{"formula": "LaScZn2In2", "sg": "P3m1, trigonal", "xc": "r2SCAN", "absorption cross section per unit volume of a small sphere in water from 400 to 700 nm [μm²/μm³]": 17, "absorption cross section per unit volume of a small sphere in water from 700 to 1350 nm [μm²/μm³]": 4.6}
{"formula": "InMo3Se3", "sg": "P63/m, hexagonal", "xc": "r2SCAN", "absorption cross section per unit volume of a small sphere in water from 400 to 700 nm [μm²/μm³]": 6.0, "absorption cross section per unit volume of a small sphere in water from 700 to 1350 nm [μm²/μm³]": 0.89}
{"formula": "CaYPt2Ga2", "sg": "P-3m1, trigonal", "xc": "r2SCAN", "absorption cross section per unit volume of a small sphere in water from 400 to 700 nm [μm²/μm³]": 28, "absorption cross section per unit volume of a small sphere in water from 700 to 1350 nm [μm²/μm³]": 6.0}
{"formula": "Th3Pt4", "sg": "R-3, rhombohedral", "xc": "r2SCAN", "absorption cross section per unit volume of a small sphere in water from 400 to 700 nm [μm²/μm³]": 15, "absorption cross section per unit volume of a small sphere in water from 700 to 1350 nm [μm²/μm³]": 5.5}
{"formula": "WMoRh", "sg": "I4mm", "xc": "r2SCAN", "absorption cross section per unit volume of a small sphere in water from 400 to 700 nm [μm²/μm³]": 8.1, "absorption cross section per unit volume of a small sphere in water from 700 to 1350 nm [μm²/μm³]": 2.8}
{"formula": "In4SnTe5", "sg": "I4/mmm, tetragonal", "xc": "r²SCAN+rVV10", "absorption cross section per unit volume of a small sphere in water from 400 to 700 nm [μm²/μm³]": 11, "absorption cross section per unit volume of a small sphere in water from 700 to 1350 nm [μm²/μm³]": 10}
{"formula": "PtInSb", "sg": "P4/nmm", "xc": "r2SCAN", "absorption cross section per unit volume of a small sphere in water from 400 to 700 nm [μm²/μm³]": 15, "absorption cross section per unit volume of a small sphere in water from 700 to 1350 nm [μm²/μm³]": 6.1}
{"formula": "Zr2Pd3Zn", "sg": "P4mm, tetragonal", "xc": "r2SCAN", "absorption cross section per unit volume of a small sphere in water from 400 to 700 nm [μm²/μm³]": 12, "absorption cross section per unit volume of a small sphere in water from 700 to 1350 nm [μm²/μm³]": 5.6}